DFT results

(Sb, N) co-doped rutile TiO2 with 1 Sb replacing Ti and 1 N replacing O in 8 formula units, lowest-energy configuration found, zero stress, space group Imm2 by r2SCAN+rVV10 (remark: not checked against measurements) → mean bond length of Sb 1.994 Å, shortest bond of Sb 1.975 Å, effective coordination number of Sb 6, largest displacement of Sb from its ideal site 0.01 Å, mean bond length of Ti 1.958 Å, shortest bond of Ti 1.870 Å